La3IrO7 (Cmcm) / r2SCAN / net spin moment 0.0 Bohr magnetons per atom